Calculated properties

At the DFT (r2SCAN) level, orthorhombic calcium gallium germanide CaGaGe in Imm2, #44 shows a N(E_F) of 0.25 per eV per atom. At the DFT (r2SCAN) level, orthorhombic Sc-Au-Ga compound ScAuGa₂ in Cmcm, #63 shows a N(E_F) of 0.40 per eV per atom. According to DFT (r2SCAN), monoclinic Ti-Pd-Au compound Ti₂Pd₄Au₃ in C2/m, #12 has a N(E_F) of 0.53 per eV per atom. At the DFT (r2SCAN) level, GdAuZn2 in Cmcm shows a N(E_F) of 0.64 per eV per atom.